Holes in Cu2ZnTiS4 (I-42m) was studied in r2SCAN + SOC (remark: The undoped crystal's own electrons and holes change the coefficient by 10 μV/K or more up to 10¹⁸ per cm³ at 600 K and up to 10¹⁹ at 900 K, and the second set's often at heavier doping and lower temperature too. Those values, of which some even have their sign reversed, hang on the gap, and on giving electrons and holes the same relaxation time. r2SCAN usually makes a gap too narrow. HSE06 gives these bands a gap of 1.64 eV), where its highest power factor over relaxation time (300 K) equals 19 ×10¹⁰ W/(m K² s), its highest power factor over relaxation time (600 K) equals 38 ×10¹⁰ W/(m K² s) and its highest power factor over relaxation time (900 K) equals 45 ×10¹⁰ W/(m K² s).